Calculated properties

formula & symmetry & case & method & remark & result \\
\hline
monoclinic Zn2Al5 & C2/m, #12 & under biaxial strain of -3% in the (001) plane & PBE & doubtful & energy relative to the unstrained cell 6.347 meV/atom \\
orthorhombic AuAg2Sn & Pmm2, #25 & under biaxial strain of +0.8% in the (010) plane & PET-OMAD-S (machine-learned potential) & - & energy relative to the unstrained cell 0.649 meV/atom; mean in-plane stress, positive in tension 0.640 GPa \\
Al3PAsSb & P3m1 & -2% uniaxial strain along [11-20] & PBE & - & energy relative to the unstrained cell 3.147 meV/atom; uniaxial stress, positive in tension -2.037 GPa \\
Rb2NaBiCl6 & P4/mmm & +2% biaxial strain in the (001) plane, other dimensions held & LDA & - & energy relative to the unstrained cell 5.505 meV/atom; mean in-plane stress, positive in tension 1.375 GPa \\
trigonal Li2F & P-3m1, #164 & [11-20] axis strained uniaxially by +0.8% & PBEsol & - & energy relative to the unstrained cell 0.019 meV/atom; uniaxial stress, positive in tension 0.542 GPa \\
rhombohedral PdNi & R-3m, #166 & under biaxial strain of -2% in the (0001) plane & MACE-MPA-0 (machine-learned potential) & - & energy relative to the unstrained cell 12.33 meV/atom; mean in-plane stress, positive in tension -7.860 GPa \\
rocksalt LiH & - & under biaxial strain of -2.4% in the (111) plane & MACE-MPA-0 (machine-learned potential) & - & energy relative to the unstrained cell 3.699 meV/atom; mean in-plane stress, positive in tension -3.342 GPa \\
cubic MgTlH3 & Pm-3m, #221 & under biaxial strain of +3% in the (110) plane & PET-OMAD-S (machine-learned potential) & - & energy relative to the unstrained cell 5.182 meV/atom; mean in-plane stress, positive in tension 2.183 GPa \\
Al2TaNbO8 & Cm & +1.2% biaxial strain in the (001) plane & PET-MAD-S 1.6 (machine-learned potential) & - & energy relative to the unstrained cell 3.963 meV/atom; mean in-plane stress, positive in tension 4.454 GPa \\
Mg2Br3I & P3m1 & +1.5% uniaxial strain along [11-20] & PBE+D3(BJ) & - & energy relative to the unstrained cell 0.930 meV/atom; uniaxial stress, positive in tension 0.739 GPa \\
orthorhombic K2CuAs & Cmcm, #63 & (001)-plane biaxial strain: -2.25%, cell clamped out of plane & PET-OMAD-S (machine-learned potential) & - & energy relative to the unstrained cell 4.747 meV/atom; mean in-plane stress, positive in tension -1.320 GPa \\
tetragonal Ba2RuNbO6 & P4/mmm, #123 & [110] axis strained uniaxially by +3% & CHGNet 0.3.0 (machine-learned potential) & - & energy relative to the unstrained cell 4.681 meV/atom; uniaxial stress, positive in tension 3.510 GPa \\